Compound  Space group  Case  Method  Remark  Result
zero-bias MIM junction of FE Hf0.5Zr0.5O2(001) (Pca2_1) with W(110) on both sides  -  8 cation planes thick, ordered alloy, bcc W strained to fit the film, abrupt single-domain model, polarization counted from cubic fluorite, with Mo in place of all the outermost cations and 1 O added for each outermost cation at its top interface, polarized away from the top interface  spin-polarized r2SCAN+rVV10 on geometries relaxed without spin  the same calculation in HSE06 missed its lab check; sensitive to spin  conduction-band offset from the electrode Fermi level (P away from the interface) 2.51 eV; n-type SBH (polarization into the interface) 2.03 eV; p-type SBH (polarization away from the interface) 2.13 eV; E_F − E_V at the interface that the polarisation points towards 2.60 eV
the reaction Ti(C6H6)2(g) + 2 SiH4(g) → TiSi2(s) + C6H6(g) + 3 C2H4(g) + H2(g)  -  -  CCSD(T) with measured sublimation enthalpies and rev-vdW-DF2's formation energy of the solid  -  ΔH_rxn(298 K) -1.36 eV
beta-gallium oxide  C2/m, monoclinic  Zn–C complex (Zn_Ga–C_O), charge 0, spin 1/2, on the Ga site with 4 O at a mean 1.84 Å and the O site with 3 Ga at a mean 1.87 Å, about C1 symmetry, nucleus: O with 1 C at 1.46 Å and 2 Ga at 2.00 Å, 1.46 Å from the atom with the most spin  PBEsol on HSE06 geometries  -  isotropic ¹⁷O HFCC -3.81 MHz; ¹⁷O dipolar hyperfine coupling T (A∥ = a_iso + 2T) -10.4 MHz; ¹⁷O NQCC -6.50 MHz; local spin population from Voronoi analysis 0.061 electrons
Ni2Si  Pnma  dissolved Ga, rich limits set by the pure elements or spontaneous vacancies, ignoring other compounds  optB86b-vdW on r2SCAN geometries  the same calculation in r2SCAN missed its lab check  Q (V_Ni mechanism, equilibrium, Ni-rich, from the most stable site) 4.93 eV; Q (V_Ni mechanism, equilibrium, Si-rich, from the most stable site) 1.71 eV
gaseous RuHCl  -  name: chlorohydridoruthenium  G0W0@ωB97X-D3(BJ)//ωB97X-D3(BJ)  not checked against measurements; a ground state's spin is unsure  ionisation energy of occupied level 7, counted from the highest, degenerate levels grouped 11.8 eV; ionisation energy of occupied level 8, counted from the highest, degenerate levels grouped 12.6 eV; ionisation energy of occupied level 9, counted from the highest, degenerate levels grouped 13.2 eV; ionisation energy of occupied level 10, counted from the highest, degenerate levels grouped 13.4 eV; ionisation energy of occupied level 11, counted from the highest, degenerate levels grouped 14.6 eV; ionisation energy of occupied level 12, counted from the highest, degenerate levels grouped 24.3 eV
reaction Pt(CH3)3(Cp)* → Pt(cyclo[CCHCHCHCH])(CH3)3* + H* on Si-terminated PtSi(011) (axes b < a < c) precovered with 17.7 Pt per nm²  -  slab area 1.58 × 10⁻¹⁴ cm² per cell  rev-vdW-DF2  this method missed its lab check on clean surfaces' barriers; the surface itself rearranges; the clean surface was searched harder than the layer; it binds differently on the clean surface  coverage-induced shift of the transition-state energy from its clean-surface value, both relative to the gas phase -0.74 eV
a Ga dangling bond (backed by three N) with added F near the interface of Si3N4 on the polar faces of GaN  -  0.6 Å into the GaN from interface 1, the Ga face, (0001), of GaN against Si3N4  r²SCAN  one site in one model; a metastable level in HSE06; the glass itself may hold the carrier; a lower structure may be missing; the passivant also bonds to other atoms; the carrier is trapped on other atoms nearby; the same calculation in HSE06 missed its lab check  E_t − E_v (+1/0), GaN 0.33 eV
amorphous indium gallium zinc oxide with an atomic ratio of In:Ga:Zn = 2:1:1  -  Ga atom (bonded to 4 O; to 5 O without the defect; 2.24 Å from the defect) at an O vacancy (charge 0; the missing O was bonded to 1 In and 2 Ga; nearest metals In at 1.6 Å, Ga at 1.7 Å, Ga at 2.2 Å, Zn at 3.4 Å and Zn at 3.5 Å)  r²SCAN  not checked against measurements; a learned potential made the glass; with the core hole its sign may differ  Ga 1s binding energy shift in the initial-state approximation, relative to the Ga mean in the pristine film 0.56 eV; initial-state Ga 1s core-level binding energy shift relative to the same atom in the defect-free structure 0.47 eV
a-In-Ga-O (cation ratio In:Ga = 1:5)  -  O atom (neighbours Ga at 1.82 Å (which has 5 O), Ga at 1.89 Å (5 O), Ga at 1.92 Å (5 O)), defect-free, melt-quenched sample 7  r2SCAN ΔSCF  not checked against measurements; a learned potential made the glass  O 1s core-level binding energy shift relative to the O average in the defect-free film -0.39 eV
dried amorphous SiO2, with strained, exposed Si and 1.4 free OH per nm²  -  reaction O-H* + Si2Cl6 → O-Si(SiCl3)Cl2* + HCl (first ligand exchange; SiCl3 = trichlorosilyl), 1.45 nm² cell  transition-state theory on HSE06-D3(BJ)//r2SCAN+rVV10 with a CCSD(T) cluster correction  r2SCAN+rVV10 missed its lab check on barriers; one patch of a glass that a learned potential made  decadic logarithm of the rate of passage over the barrier (s⁻¹ per empty site) starting from gas at 1 Torr and 100 °C -3.2; decadic logarithm of the rate of passage over the barrier (s⁻¹ per empty site) starting from gas at 1 Torr and 200 °C -2.8; decadic logarithm of the rate of passage over the barrier (s⁻¹ per empty site) starting from gas at 1 Torr and 300 °C -2.5; decadic logarithm of the rate of passage over the barrier (s⁻¹ per empty site) starting from gas at 1 Torr and 400 °C -2.2
Si(OCH3)4 + N2H4 → Si(NHNH2)(OCH3)3 + CH3OH (gas-phase protonolysis)  -  -  ωB97X-D3(BJ)  -  distance between the Si and O atoms of the reacting bond in the first reactant 1.63 Å; MBO(Si–O) for the reacting bond in the first reactant 1.21; q_Hirshfeld(Si) in the first reactant 0.55 e; r(H-N) for the reacting bond of reactant 2 1.02 Å; MBO(H–N) for the reacting bond in the second reactant 0.99
a Si dangling bond (backed by three C) near the interface of nitrided SiO2 on the polar faces of 4H-SiC  -  0.7 Å into the 4H-SiC from interface 1, the Si face, (0001), of 4H-SiC against nitrided SiO2, total charge 0, reaction: Si• + H2S → Si-SH + H  r²SCAN  one path at one site in one model; the bonds that change differ from those named; the end was held apart, and is no minimum; a doubtful saddle; no saddle lies above both ends; not checked against measurements  reverse reaction barrier 0.00 eV